Computed values

| Formula | Symmetry | Case | Theory | Remark | Formation energy [eV] |
|---|---|---|---|---|---|
| ε-Ti2N | P42/mnm | neutral N vacancy, 24-atom cell, Ti-rich | r²SCAN | - | 0.2 |
| triclinic Zr₅Ni₂ | P1̄, triclinic | neutral nickel antisite on the zirconium site (site 3 of 3), Zr-rich limit, 28-atom supercell | PBEsol | - | 0.8 |
| Al6P3As2Sb | Cm | neutral As-on-P antisite (site 1 of 3), 36-atom cell, from the pure elements | PBEsol | - | 0.2 |
| tetragonal IrAgCu₆ | P4/mmm, tetragonal | neutral missing copper atom (next to 4 Ag and 8 Cu), 32-site supercell, all Δμ = 0 relative to the elemental phases | r²SCAN | - | 0.8 |
| orthorhombic In₂Al₅Sb₇ | Imm2, orthorhombic | neutral missing antimony atom (site 1 of 4), 28-site supercell, all Δμ = 0 relative to the elemental phases | r²SCAN | doubtful: it includes the strain energy of another functional's geometry | 3.0 |
| monoclinic V₂Al₃ | C2/m, monoclinic | neutral missing aluminum atom (12-fold site), V-rich limit, 30-atom supercell | LDA | doubtful: it includes the strain energy of another functional's geometry | 2.2 |
| orthorhombic Ca₂Pd₂Cu | Immm, orthorhombic | neutral palladium antisite on the copper site, 30-site supercell, all Δμ = 0 relative to the elemental phases | HSE06 | doubtful: it includes the strain energy of another functional's geometry | -0.6 |
| cubic potassium trifluorocuprate(II) (KCuF₃) | Pm3̄m, cubic | neutral missing copper atom, 40-site supercell, all Δμ = 0 relative to the elemental phases | PBEsol | - | 1.6 |